Calculated properties

## Zr2Mn2Y2CaNaO12 [Cc]
r²SCAN results
E(lowest non-altermagnetic order) − E(lowest altermagnetic order): -31.6 meV per magnetic atom

## CoYC [P42/mmc]
r²SCAN results
E(lowest non-altermagnetic order) − E(lowest altermagnetic order): -144.9 meV per magnetic atom

## La2Cu2O5 [P2/c]
r2SCAN+U results
E(lowest non-altermagnetic order) − E(lowest altermagnetic order): -6.3 meV per magnetic atom

## YCo [P63/mmc]
r²SCAN results
E(lowest non-altermagnetic order) − E(lowest altermagnetic order): -275.1 meV per magnetic atom

## CrTcO4 [I41md]
r²SCAN results
E(lowest non-altermagnetic order) − E(lowest altermagnetic order): -47.5 meV per magnetic atom

## HgCuO2 [I41/a]
r²SCAN results
E(lowest non-altermagnetic order) − E(lowest altermagnetic order): 5.8 meV per magnetic atom
average altermagnetic spin splitting: 0.083 eV
largest altermagnetic splitting between spin-up and spin-down bands: 0.31 eV

## FeNiHTeO6 [Pc]
r2SCAN+U results
E(lowest non-altermagnetic order) − E(lowest altermagnetic order): -6.7 meV per magnetic atom

## LaTmMn2C2 [P-4m2]
r²SCAN results
E(lowest non-altermagnetic order) − E(lowest altermagnetic order): -66.7 meV per magnetic atom